r²SCAN gives Hf0.5Zr0.5O2 in the monoclinic P21/c phase with cation-site fractions of 6.25% Al and 3.12% Ce and a compensating O-site vacancy fraction of 1.56% (zero pressure, one Zr15Hf14Al2CeO63 SQS) (remark: not checked against measurements) a direction-averaged optical permittivity of 4.69. binary-encounter-Bethe (BEB) theory on Hartree-Fock orbitals with an ωB97M-V threshold gives gaseous SiMeI3 (name: triiodo(methyl)silane) (remark: not checked against measurements) an electron-impact ionisation rate coefficient for Maxwellian electrons at kT = 2 eV of 9.1e-16 m³/s, an electron-impact ionisation rate coefficient for Maxwellian electrons at kT = 3 eV of 6.9e-15 m³/s, an electron-impact ionisation rate coefficient for Maxwellian electrons at kT = 5 eV of 4e-14 m³/s and an electron-impact ionisation rate coefficient for Maxwellian electrons at kT = 10 eV of 1.8e-13 m³/s. HISS predicts that the vacancy-Li pair (V_Si–Li_i) in c-Si (μ_tot(q = +1) = 2 μB, μ_tot(q = 0) = 3 μB) (remark: the spin is unsure; such values missed their lab check) has a vertical optical emission energy, conduction band to defect, charge +1 before capture of 0.93 eV, a vertical optical ionization energy, electron to the conduction band, initial charge state 0 of 1.26 eV, a vertical emission energy for radiative hole capture at charge state 0 of 0.16 eV and an E_opt (vertical), hole photoionization to the valence band from charge +1 of 0.48 eV. transition-state theory on r²SCAN+rVV10 (no better than guessing on published processes) predicts that the initial uptake of MoCl5 after the inhibitor (dimethylamino)trimethylsilane (100 Pa; a layer with a one-molecule gap in each cell wherever it stays) on clean C54 TiSi2(001) versus amorphous SiO2 with 4.1 OH groups per nm² (P_prec = 10 Pa) (remark: this method missed its lab check on sticking probabilities; first steps on ideal surfaces, not a film's selectivity; one patch of a glass that a learned potential made; the slab has a lower form; this approach missed its lab check on selectivity) has a log₁₀ of the uptake-rate ratio of TiSi2(001) to SiO2 at 250 °C of 6.2. LC-ωPBE-D3(BJ)/SMD//B3LYP-D4 gives the reaction of HF with SiF3–SnH3 (model compound for SiGeSn) that cleaves the Si–Sn linkage in aqueous solution (explicit solvation by 3 further H2O, 1 mol dm⁻³ etchant, associative mechanism as an alternative to the lowest route found) (remark: this method missed its lab check) a Δ‡G at 25 °C (greatest increase from the reactants or any preceding local minimum) of 83.6 kJ mol⁻¹. r²SCAN + a Boltzmann size-effect model gives D022-Ga3Ti (orientation-averaged, single crystal, diffuse surface scattering (p = 0)) (remark: not checked against measurements; its bulk resistivity comes from a calculation that missed its lab check) an electrical resistivity at T = 295 K for a square cross-section interconnect line with 5 nm width of 39.4 μΩ cm, an electrical resistivity at T = 295 K for a square cross-section interconnect line with 10 nm width of 25.4 μΩ cm, an electrical resistivity at T = 295 K for a square cross-section interconnect line with 20 nm width of 18.4 μΩ cm and an electrical resistivity at T = 295 K for a square cross-section interconnect line with 50 nm width of 14.2 μΩ cm. r²SCAN+rVV10 on r²SCAN geometries gives decohesion at a (10-10) layer of interstitial nitrogen atoms in AlN in P6_3mc (hexagonal wurtzite, 1.62 nitrogen atoms per square nanometer, equivalent to 1 in 4 planar primitive cells, uncharged cell, parted where the atomic planes lie 1.79 Å apart, aluminum and nitrogen topmost on both new surfaces) (remark: not checked against measurements; may depend on the slab's thickness) a relaxed ΔW_sep per N atom (bulk-to-surface E_seg, negative if embrittling) of -2.33 eV, a relative change in relaxed cleavage energy compared with the pristine crystal of -11.6 % and a relaxed cleavage energy (sum over both faces) of 4.63 J/m2. transition-state theory on ωB97M-V//PBE0-D3(BJ) gives the gas-phase reaction AsH2(iPr) → AsH3 + propene (remark: not checked against measurements) a decadic logarithm of k∞ in s⁻¹ at a temperature of 200 °C of -16.4, a decadic logarithm of k∞ in s⁻¹ at a temperature of 300 °C of -11.1 and a decadic logarithm of k∞ in s⁻¹ at a temperature of 400 °C of -7.4. harmonic transition-state theory on r²SCAN+rVV10//rev-vdW-DF2 gives the step in which adsorbed CH3N(C)CH2CNCH3 and adsorbed O react to give adsorbed CH3N(C)CH2CNCH2 and adsorbed OH on Ni(111) (remark: the same calculation in rev-vdW-DF2 missed its lab check on barriers) a base-10 logarithm of the per-site forward rate constant in s⁻¹ at 200 °C and unit coverages of 2.5, a base-10 logarithm of the per-site forward rate constant in s⁻¹ at 300 °C and unit coverages of 4.3, a base-10 logarithm of the per-site forward rate constant in s⁻¹ at 400 °C and unit coverages of 5.5 and a log10(k_rev/s⁻¹) at 300 °C, per site at unit coverages of 8.7. PBE0-D3(BJ) predicts that the gas-phase reaction SiH3Me → SiHMe + H2 has a ΔH_rxn at 298 K of 247.1 kJ mol⁻¹ and a reaction entropy change at 298 K, 1 bar of 136 J/(mol K). r²SCAN gives an O atom (bonded to 3 In and 1 Zn; 3.40 Å from the defect) at interstitial H (charge -1; as a hydroxyl; nearest metals Ga at 2.4 Å, Zn at 2.5 Å, Zn at 2.9 Å, Zn at 2.9 Å and Ga at 3.1 Å) in amorphous InGaZnO4 cooled from the melt at 3 K/ps (remark: not checked against measurements; a learned potential made the glass; metals trap two of the electrons, and in HSE06 such forms are almost never as stable as charge +1; without the cell's charged background, about 0.2 eV higher per unit of positive charge; with the core hole its sign may differ) an O 1s XPS binding energy shift (initial-state approximation) referenced to the mean of all O sites in the defect-free film of 0.31 eV and an initial-state oxygen 1s core-electron binding energy minus that of the same atom without the defect of 0.03 eV. RPBE//rev-vdW-DF2 predicts that breakdown of CC(O)CHC(CF3)O already adsorbed on ruthenium (0001) into CHC(CF3)O* and CCO* has an Ea from the adsorbed reactant of 0.29 eV. PBEsol predicts that a perovskite-type SrTiO3/CaZrO3 superlattice with (110) interfaces (1 and 1 cation planes in turn, stress-free, space group Ccc2, pseudocubic axes a ≤ b, single domain at 0 K and fixed strain) (remark: the same calculation in r2SCAN+rVV10 missed its lab check; the cell is polar, so this may be a frozen ferroelectric's response; omits the quantum motion that keeps real SrTiO3 non-polar) has an orientationally averaged static dielectric constant of 42.6, an out-of-plane static relative permittivity of 54.7, a static relative permittivity along the a axis of 51.6, an εb(0) of 51.6 and a c-axis static dielectric constant of 24.7. r²SCAN+rVV10 predicts that the band of the skeletal bend at C bonded to C and two O (mixed with the skeletal bend at Hf bonded to seven O; symmetric C-F stretch of CF bonded to C and two F; the higher in wavenumber of 2 such; one mode per cell) at the reacting site after the step OH* + CF3COOH → O2CCF3* + H2O on hydroxylated m-HfO2(-111) surface (OH coverage: 2.3 nm⁻² terminal, 2.3 nm⁻² bridging) (A_cell = 1.3 nm²) (remark: the product may have lower forms) has a proportion of the band due to the named motion of 42 %. PBEsol on HSE06 geometries predicts that a substitutional F atom (F_C) in diamond (C) (charge -2, spin 1/2, about Cs symmetry, nucleus: C with 3 C at 1.45 to 1.46 Å, 2.95 Å from the atom with the most spin, mean of 2 alike) has a ¹³C Fermi contact term a of 27.5 MHz, an anisotropic ¹³C HFC A_aniso (A∥ = A_iso + 2A_aniso) of 15.3 MHz and a Voronoi spin population of the atom of 0.129 electrons. ωB97X-D3(BJ) predicts that the gas-phase conversion of TiCl4 to Ti(HCOO)Cl3 via protonolysis by HCOOH with release of HCl has a reacting Ti-Cl bond length in reactant 1 of 2.16 angstrom, a Mayer bond order in reactant 1 of the Ti–Cl bond involved in the reaction of 1.20, a Ti Hirshfeld charge (first reactant) of 0.42 e, a length of the hydrogen–oxygen bond that reacts in the second reactant of 0.97 angstrom and a second-reactant Mayer bond order for the H–O bond that undergoes reaction of 0.95.